Computed values

L11 PtAg; SCAN; density of states within about 0.2 eV of the Fermi level: 0.372 states/eV per atom; mean Fermi velocity: 8.996 10⁵ m/s
CsCl-type indium monotelluride; revPBE (remark: doubtful); density of states within about 0.2 eV of the Fermi level: 0.551 states/eV per atom
NbMoN2 (No. 164), under biaxial strain of -3% in the (0001) plane; revPBE; density of states within about 0.2 eV of the Fermi level: 0.456 states/eV per atom
MnCoPdNi (No. 25); RPBE; density of states within about 0.2 eV of the Fermi level: 0.756 states/eV per atom; mean Fermi velocity: 2.978 10⁵ m/s; spin polarisation near the Fermi level: -41.81 %; largest spin moment on one atom: 3.303 μB